When a (110) slab of Mo4W3 (C2/m) (4.3-Å-thick slab) is calculated with r2SCAN, the mean distance to the nearest neighbour is 2.479 Å, the distance between the film's outermost nuclei is 3.207 Å and the shortest distance between two atoms is 2.456 Å.